Calculated properties

ωB97M-V//r²SCAN+rVV10 predicts that the reaction Mo(CO)6 → MoC6O6* (in which the surface's Si-O bond parts) on dried a-SiO2 with strained, exposed Si sites and 1.4 free OH/nm² (1.45 nm² supercell) (remark: r2SCAN+rVV10 missed its lab check on barriers; one patch of a glass that a learned potential made; the slab has a lower form) has an activation energy from the adsorbed state of 1.60 eV and a transition-state energy relative to the separated reactants of 0.90 eV.
r²SCAN+rVV10 predicts that the reaction pyridine → C5H5N* (in which the surface's Si-Si bond parts) on Si(100)-(2×1), with one H on each dimer atom (1.18 nm² cell) (remark: this method missed its lab check on barriers) has an activation energy from the adsorbed state of 0.91 eV and a transition-state energy relative to the separated reactants of 0.61 eV.
rev-vdW-DF2//r²SCAN+rVV10 predicts that the reaction MoF6 → MoF6* (between the inhibitors) at a full inhibitor layer of butylphosphonic acid (bound by BuPO3H2 → PC4H10O3* + ½ H2; 5.6 per nm²), less one molecule per cell, on bare TiN(100) (1.78 nm² cell) (remark: not checked against measurements; the adsorbed precursor is ionized, so this holds only at about one per cell; the top may be a constrained point on the way into the layer) has an activation energy from the adsorbed state of 0.45 eV.
rev-vdW-DF2//r²SCAN+rVV10 predicts that the reaction Cl* + H* → HCl(g) (recombinative desorption) at neighbouring atoms of two dimers in one row (Ge-Cl and Ge-H) on otherwise clean Ge(001) surface in its 2×1 reconstruction under −3.0% in-plane strain (2.41 nm² surface cell) (remark: r2SCAN+rVV10 missed its lab check on barriers; a state with two lone dangling bonds may have a lower, spin-polarized form) has an activation energy barrier (E_a) of 1.07 eV, a reverse barrier from the adsorbed products of 0.01 eV and a max(E_j − E_i) over all states i and later states j of the reaction path, including the desorbed state of 1.39 eV.